Simulation summary

RbBiF4 (Pmmn) was studied in r2SCAN meta-GGA, where its electron density of states mass equals 4.1 m_e, its effective density of conduction states at 300 K equals 2.1e+20 per cm³, its distance to the next conduction band equals 0.00 eV, its hole mass equals 3.5 m_e, its hole density of states mass equals 8.0 m_e and its effective density of valence states at 300 K equals 5.6e+20 per cm³.

CsMgNiCl6 (C2) was studied in r2SCAN+U+rVV10, where its electron density of states mass equals 11 m_e, its effective density of conduction states at 300 K equals 9.6e+20 per cm³, its distance to the next conduction band of its spin equals 1.77 eV, its hole mass equals 15 m_e, its hole density of states mass equals 12 m_e and its effective density of valence states at 300 K equals 1.1e+21 per cm³.

CoO$_{16}$P$_{4}$Sn$_{3}$ (Pm) was studied in r2SCAN+U, where its electron density of states mass equals 1.1 m_e, its effective density of conduction states at 300 K equals 2.8e+19 per cm³, its distance to the next conduction band of its spin equals 0.60 eV, its hole mass equals 2.0 m_e, its hole density of states mass equals 3.5 m_e and its effective density of valence states at 300 K equals 1.7e+20 per cm³.

IrO$_{12}$Pm$_{6}$ (R$\bar{3}$) was studied in r2SCAN meta-GGA, where its electron density of states mass equals 13 m_e, its effective density of conduction states at 300 K equals 1.2e+21 per cm³, its distance to the next conduction band of its spin equals 0.01 eV, its hole mass equals 5.8 m_e, its hole density of states mass equals 6.5 m_e and its effective density of valence states at 300 K equals 4.1e+20 per cm³.

Within r2SCAN+rVV10, AcCs$_{3}$O$_{3}$ (Imma) is found to have an electron density of states mass of 0.43 m_e, an effective density of conduction states at 300 K of 7.1e+18 per cm³, a distance to the next conduction band of 0.65 eV, a hole mass of 1.6 m_e, a hole density of states mass of 2.1 m_e and an effective density of valence states at 300 K of 7.6e+19 per cm³.

MgNpS$_{5}$Sr$_{2}$ (Cmc2$_{1}$) was studied in r2SCAN meta-GGA, where its electron density of states mass equals 8.3 m_e, its effective density of conduction states at 300 K equals 6e+20 per cm³, its distance to the next conduction band of its spin equals 0.00 eV, its hole mass equals 7.3 m_e, its hole density of states mass equals 8.4 m_e and its effective density of valence states at 300 K equals 6.1e+20 per cm³.

Na$_{2}$Nb$_{2}$O$_{21}$P$_{6}$ (P6$_{3}$/m) was studied in r2SCAN meta-GGA, where its electron density of states mass equals 2.1 m_e, its effective density of conduction states at 300 K equals 7.9e+19 per cm³, its distance to the next conduction band equals 0.00 eV, its hole mass equals 5.0 m_e, its hole density of states mass equals 5.2 m_e and its effective density of valence states at 300 K equals 2.9e+20 per cm³.

Ag5Hg4P8Cl5 (C2/m) was studied in r2SCAN meta-GGA, where its electron density of states mass equals 0.88 m_e, its effective density of conduction states at 300 K equals 2.1e+19 per cm³, its distance to the next conduction band equals 0.31 eV, its hole mass equals 1.7 m_e, its hole density of states mass equals 4.3 m_e and its effective density of valence states at 300 K equals 2.3e+20 per cm³.

Within r2SCAN+rVV10, NaTlS3 (Cm) is found to have an electron density of states mass of 0.70 m_e, an effective density of conduction states at 300 K of 1.5e+19 per cm³, a distance to the next conduction band of 1.86 eV, a hole mass of 2.3 m_e, a hole density of states mass of 3.8 m_e and an effective density of valence states at 300 K of 1.9e+20 per cm³.

Sr2FeNbO6 (P21/c) was studied in r2SCAN+U, where its electron density of states mass equals 6.3 m_e, its effective density of conduction states at 300 K equals 3.9e+20 per cm³, its distance to the next conduction band of its spin equals 0.00 eV, its hole mass equals 2.2 m_e, its hole density of states mass equals 2.6 m_e and its effective density of valence states at 300 K equals 1.1e+20 per cm³.

Within r2SCAN+U, B$_{4}$BaO$_{12}$V$_{3}$ (P1) is found to have an electron density of states mass of 9.3 m_e, an effective density of conduction states at 300 K of 7.1e+20 per cm³, a distance to the next conduction band of its spin of 0.01 eV, a distance to the conduction bottom of the other spin of 1.21 eV, a hole mass of 12 m_e and a hole density of states mass of 9.4 m_e.

O$_{6}$Ra$_{2}$TeZn (Fm$\bar{3}$m) was studied in r2SCAN meta-GGA, where its electron density of states mass equals 0.21 m_e, its effective density of conduction states at 300 K equals 2.4e+18 per cm³, its hole mass equals 2.6 m_e, its hole density of states mass equals 11 m_e, its effective density of valence states at 300 K equals 9.1e+20 per cm³ and its distance to the next valence band equals 0.00 eV.